According to DFT-r2SCAN, Ho2ReC2 (Pnma) has an imaginary part of the interband dielectric function at 3 eV of 12 and an imaginary part of the interband dielectric function at 5 eV of 6.7.
At the DFT-r2SCAN level, BaAgF5 (P-1) shows an average net Bader charge per Ag atom of 1.53 e, an average net Bader charge per Ba atom of 1.76 e and an average net Bader charge per F atom of -0.66 e.
According to DFT-r2SCAN, Yb2Te4O11 (C2/c) has a ratio of bulk to shear moduli (K/G) of 1.49, a compressional wave velocity of 4.11 km/s, a v_t of 2.44 km/s, an average speed of sound of 2.71 km/s, a Debye temperature (Θ_D) of 332 K and a theoretical minimum κ_L of 0.85 W/(m K).
According to r2SCAN+rVV10, H2S·2HF (P1) has an atomic volume of 13 A^3/atom.
According to DFT-r2SCAN, Cs2RbCa2F7 (I4/mmm) has an enthalpy of formation of -3.6 eV per atom.
At the DFT-r2SCAN level, Cu5Au6Sb (P2/m) shows an interband ε_2 averaged over 800–2500 nm of 55.
According to r2SCAN+U+rVV10, K2AgMnBr5 (Cmc2_1) has a m_h* along a of 4.4 m_0, a hole effective mass along the c axis of 7.0 m_0 and a m_h* (∥ b) of 16 m_0.
According to r2SCAN+U, Mn2Si2O7 (C2/m) has a log-log slope of magnetic moment versus volume of 0.21 and an inverse volume compressibility of 107 GPa.
At the DFT-r2SCAN level, Rb3LiPu2O9 (P-3m1) shows a computed bandgap energy of 1.6 eV.
At the DFT-r2SCAN level, FeNi5 (Amm2) shows a C11 of 386 GPa, a C12 of 129 GPa, a C13 of 129 GPa, a C22 of 337 GPa, a C23 of 164 GPa and a C33 of 346 GPa.
According to r2SCAN+rVV10, Sr4Sb2N (I4/mmm) has a bare conduction-electron plasma energy E_p of 2.17 eV, a lowest principal unscreened plasma frequency of 1.53 eV, a lowest plasmon frequency of 9.29 eV, a percentage of solar radiation absorbed by an opaque slab of 73 %, a daylight transmittance of a 10 nm film of 82 % and a width of the hyperbolic frequency range of 0.00 eV.
According to DFT-r2SCAN, samarium orthoantimonate (P2_1/c) has an energy separation ΔE to the next valence band of 0.00 eV.